Q: What does EAM (force field) give for W2Co2Ni3 (Cmmm) (remark: without LO-TO splitting)?
A: The maximum zone-center phonon frequency (no LO-TO splitting) is 318 cm^-1.